gaseous W(C6H6)2, 10 Pa in 100 Pa of N2 by unimolecular rate theory on ωB97M(2)//PBE0-D3(BJ) (remark: the same calculation in ωB97M-V missed its lab check on main-group rates; the fastest channel needs a change of spin, so may be far slower; far from the other functionals; a ground state's spin is unsure) => log10 of an upper bound on the total one-step unimolecular decomposition rate in s⁻¹ at 100 °C -39.4, log10 of an upper bound on the total one-step unimolecular decomposition rate in s⁻¹ at 200 °C -27.0, log10 of an upper bound on the total one-step unimolecular decomposition rate in s⁻¹ at 300 °C -18.9, log10 of an upper bound on the total one-step unimolecular decomposition rate in s⁻¹ at 400 °C -13.1, conservative (lower-bound) decomposition temperature, total one-step unimolecular rate of 0.01 s⁻¹ 750 °C
the reaction CH2CH* → CH2C* + H* on Ir(211) by harmonic transition-state theory on optB88-vdW//rev-vdW-DF2 (remark: the same calculation in rev-vdW-DF2 missed its lab check on barriers) => log₁₀ of the forward rate constant kf (s⁻¹) at 200 °C 7.1, log₁₀ of the forward rate constant kf (s⁻¹) at 300 °C 8.1, log₁₀ of the forward rate constant kf (s⁻¹) at 400 °C 8.8, log10 of the backward rate constant in site⁻¹ s⁻¹ at 300 °C and unit coverages 6.6
hydroxylated monoclinic ZrO2 (-111) surface with a bridging OH density of 4.5 nm⁻², tetrakis(dimethylamido)zirconium adsorbed on a full inhibitor layer of (dimethylamino)trimethylsilane (bound by SiMe3(NMe2) + H* → SiC3H9* + C2H7N; 3.0 per nm²), less one molecule per cell,, surface cell area 1.33 nm² by HSE06-D3(BJ)//r2SCAN+rVV10 (remark: not checked against measurements; includes a rearrangement of the surface) => molecular ΔE_ads (negative for binding) -1.34 eV
Nd-substituted GaN in the layered hexagonal phase, kept flat, with Nd at 8.33% cation-site occupancy, fully relaxed Ga44Nd4N48 supercell, one special quasi-random structure by r2SCAN+rVV10 (remark: not checked against measurements) => cell parameter a 3.373 Å, lattice constant c 4.775 Å
N2H4 on the hydroxylated (001) facet of anatase-phase TiO2 carrying 4.7 terminal OH groups per nm², 0.78 intact molecules per nm² by r2SCAN+rVV10 (remark: the real surface's reconstruction is left out) => surface deformation energy 0.65 eV, adsorbate contribution to the deformation energy 0.03 eV, interaction energy (E_int) of the distorted fragments, adsorbate and surface -1.85 eV, non-local van der Waals contribution to the adsorption energy -0.27 eV, ΔE_ZPE on adsorption 0.12 eV, highest harmonic wavenumber of the adsorbate 3532 1/cm
amorphous InGaZnO4 with 6.9 OH per nm², reaction O-GaMe2* + H2O → O-GaMe(OH)* + CH4 (co-reactant's ligand exchange; following O-H* + GaMe3 → O-GaMe2* + CH4; the grafted Ga is bonded to two O of the surface), 1.16 nm² cell by r2SCAN+rVV10 (remark: one patch of a glass that a learned potential made; other bonds change too) => Bader net atomic charge on the reacting Ga atom, transition state 1.64 e, Bader net atomic charge on the reacting C atom, transition state -0.44 e, Bader net atomic charge on the reacting O atom, transition state -1.22 e, Bader net atomic charge on the reacting H atom, transition state 0.42 e
the gas-phase dissociative ionization e⁻ + HfCp(OMe)2 → HfCp(OMe) + OCH3⁺ (rearranged) + 2 e⁻ by PBE0-D3(BJ)//ωB97X-D3(BJ) (remark: not checked against measurements) => thermodynamic energy threshold E_thr at 0 K 12.29 eV
bare Ru(0001) surface, reaction Ru(EtCp)2 → Ru(EtCp)* + EtCp* (Ru(EtCp)2 = bis(ethylcyclopentadienyl)ruthenium), A = 1.01 nm², P = 10 Pa by transition-state theory on optB88-vdW//r2SCAN+rVV10 (remark: r2SCAN+rVV10 missed its lab check on sticking probabilities; a higher saddle may lie on the way; a structure isn't fully relaxed; crowded by its periodic images; the adsorbed molecule has a nearly broken bond; with estimated vibrations) => base-10 logarithm of the per-site net rate in s⁻¹ at 150 °C, assuming no competing reactions -2.5, base-10 logarithm of the per-site net rate in s⁻¹ at 250 °C, assuming no competing reactions 0.4, base-10 logarithm of the per-site net rate in s⁻¹ at 350 °C, assuming no competing reactions 2.4, base-10 logarithm of the per-site net rate in s⁻¹ at 450 °C, assuming no competing reactions 3.7